DFT results

compound	space group	system	method	remark	result
LuNi0.5Cr0.5O3	Pnma	random alloy	r2SCAN+U	-	alloy formation energy relative to the end members 2.1 meV atom⁻¹; interaction parameter of mixing Ω_mix 0.042 eV per shared site; net magnetic spin moment μ_spin 0.40 μB/atom; ρ_calc 8.80 g/cm^3; deviation from Vegard's law, (V − V_Vegard)/V_Vegard 0.4 %
Sb0.255In0.745P	F-43m	randomly mixed alloy	r2SCAN+rVV10	The cell didn't keep the structure that is given, since its atoms moved up to 1.5 Å from their sites, so its values are those of a distorted form	alloy formation energy relative to the end members 7.5 meV atom⁻¹; interaction parameter of mixing Ω_mix 0.079 eV per shared site; ρ_calc 4.77 g/cm^3; deviation from Vegard's law, (V − V_Vegard)/V_Vegard -3.4 %
Cu2Cd0.5Mn0.5SnS4	I-42m	randomly mixed alloy	r2SCAN	-	alloy formation energy relative to the end members 1.2 meV atom⁻¹; interaction parameter of mixing Ω_mix 0.038 eV per shared site; net magnetic spin moment μ_spin 0.00 μB/atom; ρ_calc 4.58 g/cm^3; deviation from Vegard's law, (V − V_Vegard)/V_Vegard 0.0 %
Mg0.743Cd0.257Se	F-43m	randomly mixed alloy	r2SCAN+rVV10	-	alloy formation energy relative to the end members 1.2 meV atom⁻¹; interaction parameter of mixing Ω_mix 0.012 eV per shared site; ρ_calc 3.93 g/cm^3; deviation from Vegard's law, (V − V_Vegard)/V_Vegard -0.1 %
Zr0.267Hf0.733N	Fm-3m	randomly mixed alloy	r2SCAN	-	alloy formation energy relative to the end members -4.6 meV atom⁻¹; interaction parameter of mixing Ω_mix -0.047 eV per shared site; ρ_calc 11.99 g/cm^3; deviation from Vegard's law, (V − V_Vegard)/V_Vegard 0.1 %
Nb0.524Mo1.476C	P-31m	randomly mixed alloy	r2SCAN	-	alloy formation energy relative to the end members -24.8 meV atom⁻¹; interaction parameter of mixing Ω_mix -0.192 eV per shared site; ρ_calc 8.74 g/cm^3; deviation from Vegard's law, (V − V_Vegard)/V_Vegard -0.3 %
ZnCr1.5V0.5O4	Fd-3m	randomly mixed alloy	r2SCAN+U	-	alloy formation energy relative to the end members 4.0 meV atom⁻¹; interaction parameter of mixing Ω_mix 0.074 eV per shared site; ρ_calc 5.31 g/cm^3; deviation from Vegard's law, (V − V_Vegard)/V_Vegard 0.1 %
Ti0.238Pt0.762Se2	P-3m1	randomly mixed alloy	r2SCAN+rVV10	-	alloy formation energy relative to the end members 30.3 meV atom⁻¹; interaction parameter of mixing Ω_mix 0.501 eV per shared site; net magnetic spin moment μ_spin 0.00 μB/atom; ρ_calc 7.98 g/cm^3; deviation from Vegard's law, (V − V_Vegard)/V_Vegard 3.0 %